[r²SCAN+rVV10] Au2InGaTe4 (I-4): volume = 31.1 Å³/atom